| formula | functional | remark | result |
|---|---|---|---|
| Ni on Mo's site in free-standing monolayer 2H-MoSe2 | r2SCAN+rVV10 | - | equilibrium charge state at midgap 0.00 e |
| O on Se's site in free-standing monolayer PdSe2 (pentagonal) | rev-vdW-DF2 | - | equilibrium charge state at midgap 0.00 e |
| Ti adatom on the S side of free-standing monolayer Janus 2H-MoSSe | r2SCAN+rVV10 | - | equilibrium charge state at midgap 0.00 e |
| vacant Sn site in free-standing monolayer 1T-SnSe<sub>2</sub> | dielectric-dependent range-separated hybrid r2SCAN | a charge is only barely stable | equilibrium charge state at midgap 0.00 e; highest stable charge state 2 e; most negative stable charge state -2 e |
| Ge_Se point defect in suspended monolayer 2H-WSe<sub>2</sub> | HSE06 | - | equilibrium charge state at midgap -1 e; highest stable charge state 0.00 e; most negative stable charge state -1 e |
| interstitial Mo inside the layer in free-standing monolayer MoS2 (2H) under 4% biaxial tension | dielectric-dependent range-separated hybrid r2SCAN | - | equilibrium charge state at midgap 0.00 e; highest stable charge state 1 e; most negative stable charge state 0.00 e |
| Mg on Ga's site in free-standing monolayer GaSe | dielectric-dependent range-separated hybrid r2SCAN | - | equilibrium charge state at midgap -1 e; highest stable charge state 1 e; most negative stable charge state -1 e |
| Te interstitial impurity inside a free-standing trigonal-prismatic (2H) MoTe<sub>2</sub> monolayer | r2SCAN+rVV10 | - | equilibrium charge state at midgap 0.00 e |
| in-plane V_O–V_O complex in freestanding single-layer SnO | dielectric-dependent range-separated hybrid r2SCAN | a further charge may be stable | equilibrium charge state at midgap 0.00 e; highest stable charge state 2 e; most negative stable charge state -2 e |
| Sn_S point defect in suspended monolayer 1T-SnS<sub>2</sub> | dielectric-dependent range-separated hybrid r2SCAN | a further charge may be stable | equilibrium charge state at midgap 1 e; highest stable charge state 2 e; most negative stable charge state -2 e |
| Nb-on-W substitutional defect in suspended monolayer 2H-WS<sub>2</sub> subjected to 2% equibiaxial tension | HSE06 | - | equilibrium charge state at midgap -1 e; highest stable charge state 0.00 e; most negative stable charge state -1 e |
| P on S's site in free-standing monolayer 1T-PtS2 | HSE06 | - | equilibrium charge state at midgap 0.00 e; highest stable charge state 1 e; most negative stable charge state -1 e |
| Nb substituting for Mo in free-standing monolayer MoSi<sub>2</sub>N<sub>4</sub> | dielectric-dependent range-separated hybrid r2SCAN | - | equilibrium charge state at midgap -1 e; highest stable charge state 1 e; most negative stable charge state -1 e |
| O adatom defect in free-standing monolayer GaTe | HSE06 | - | equilibrium charge state at midgap 0.00 e; only stable charge state 0.00 e |
| a vacancy of Ti in free-standing monolayer TiS3 | dielectric-dependent range-separated hybrid r2SCAN | - | equilibrium charge state at midgap 0.00 e; highest stable charge state 0.00 e; most negative stable charge state -1 e |
| O on Te's site in free-standing monolayer 2H-WTe2 | dielectric-dependent range-separated hybrid r2SCAN | a charge is only barely stable | equilibrium charge state at midgap 0.00 e; highest stable charge state 0.00 e; most negative stable charge state -1 e |